{"compound": "Li2CoMnF7", "space_group": "C2/m", "method": "PBE+U", "highest spin magnetic moment among all atomic sites [μB]": 3.880}
{"compound": "Cl3Mn2N3Sc2", "space_group": "P-6m2", "method": "HSEsol", "highest spin magnetic moment among all atomic sites [μB]": 3.890}